Calculated properties

1. TiSiO4 (#3), +2% biaxial strain in the (010) plane: MACE-MPA-0 (machine-learned potential) E(ε) − E(0) 2.723 meV/atom, mean in-plane stress (negative in compression) 1.393 GPa
2. wurtzite GaAs (#186), +1% biaxial strain in the (10-10) plane: PBEsol E(ε) − E(0) 2.094 meV/atom, mean in-plane stress (negative in compression) 1.461 GPa
3. hexagonal La2O3 (P-3m1), -1.5% uniaxial strain along [1-100]: PBEsol E(ε) − E(0) 1.125 meV/atom, axial stress under uniaxial loading (tensile positive) -1.515 GPa
4. Ga3AlO6 (Cm), -1.5% biaxial strain in the (010) plane, other dimensions held: MACE-MPA-0+D3(BJ) (machine-learned potential) E(ε) − E(0) 6.147 meV/atom, mean in-plane stress (negative in compression) -6.571 GPa
5. K2PtC2 (#164), +4.5% biaxial strain in the (11-20) plane, other dimensions held: PBEsol E(ε) − E(0) 49.66 meV/atom, mean in-plane stress (negative in compression) 7.224 GPa
6. HgV2P4O14 (#2), -1% biaxial strain in the (010) plane: PBE (remark: doubtful) E(ε) − E(0) 1.344 meV/atom, mean in-plane stress (negative in compression) -1.250 GPa
7. InGaTeSe (#10), +1.6% uniaxial strain along [001]: PET-MAD-S 1.6 (machine-learned potential) E(ε) − E(0) 0.899 meV/atom, axial stress under uniaxial loading (tensile positive) 0.695 GPa
8. TiSiC2 (#156), +1% biaxial strain in the (0001) plane: PBEsol E(ε) − E(0) 2.674 meV/atom, mean in-plane stress (negative in compression) 3.718 GPa
9. Sb2S3 (#62), +0.75% uniaxial strain along [010]: PBE+D3(BJ) E(ε) − E(0) 0.325 meV/atom, axial stress under uniaxial loading (tensile positive) 0.591 GPa
10. In3Al2P3As2 (Cm), -0.75% biaxial strain in the (001) plane: PET-OMat-S (machine-learned potential) E(ε) − E(0) 0.954 meV/atom, mean in-plane stress (negative in compression) -0.821 GPa
11. BaSrTi2O6 (#123), +2% uniaxial strain along [110], other dimensions held: PBE E(ε) − E(0) 3.936 meV/atom, axial stress under uniaxial loading (tensile positive) 5.246 GPa
12. Sn2Ge2SeSTe2 (Pm), +3% biaxial strain in the (001) plane, other dimensions held: rev-vdW-DF2 (remark: doubtful) E(ε) − E(0) 10.13 meV/atom
13. SrPbSn2O6 (#38), +1.5% uniaxial strain along [010]: MACE-MPA-0 (machine-learned potential) E(ε) − E(0) 1.614 meV/atom, axial stress under uniaxial loading (tensile positive) 2.434 GPa
14. Si2N2O (Cmc21), -4.5% biaxial strain in the (001) plane, other dimensions held: PBEsol E(ε) − E(0) 43.43 meV/atom, mean in-plane stress (negative in compression) -12.27 GPa
15. Zn4GeSiO8 (#82), +1% uniaxial strain along [110]: MACE-MPA-0+D3(BJ) (machine-learned potential) E(ε) − E(0) 0.375 meV/atom, axial stress under uniaxial loading (tensile positive) 1.011 GPa
16. W2MoN3 (#187), -3% uniaxial strain along [1-100]: MACE-MPA-0 (machine-learned potential) E(ε) − E(0) 16.50 meV/atom, axial stress under uniaxial loading (tensile positive) -18.56 GPa
17. rutile MgF2, -1.5% uniaxial strain along [100]: PBE+D3 E(ε) − E(0) 0.682 meV/atom, axial stress under uniaxial loading (tensile positive) -1.023 GPa
18. Co3Ni5Si8 (#6), +2% uniaxial strain along [001], other dimensions held: GFN1-xTB (tight binding) E(ε) − E(0) 2.658 meV/atom, axial stress under uniaxial loading (tensile positive) 3.062 GPa
19. HfTiN2O (Cm), +2.25% shear strain between [100] and [010]: MACE-MPA-0 (machine-learned potential) E(ε) − E(0) 2.125 meV/atom, shearing stress (τ) 2.722 GPa
20. Si2CGe (#115), +2% uniaxial strain along [110], other dimensions held: PBEsol E(ε) − E(0) 3.646 meV/atom, axial stress under uniaxial loading (tensile positive) 4.152 GPa
21. GeSi3 (#8), -3% biaxial strain in the (001) plane, other dimensions held: PET-OMAD-S (machine-learned potential) E(ε) − E(0) 25.38 meV/atom, mean in-plane stress (negative in compression) -6.983 GPa
22. BaPbHfZrO6 (#47), +3% biaxial strain in the (001) plane: PET-OMat-S (machine-learned potential) E(ε) − E(0) 22.86 meV/atom, mean in-plane stress (negative in compression) 7.883 GPa
23. CoPt2Ni3 (#8), +0.8% biaxial strain in the (100) plane: MACE-MPA-0 (machine-learned potential) E(ε) − E(0) 1.242 meV/atom, mean in-plane stress (negative in compression) 1.908 GPa
24. L12 MnNi3 (Pm-3m), +2% uniaxial strain along [111], other dimensions held: MACE-MPA-0 (machine-learned potential) E(ε) − E(0) 4.891 meV/atom, axial stress under uniaxial loading (tensile positive) 6.698 GPa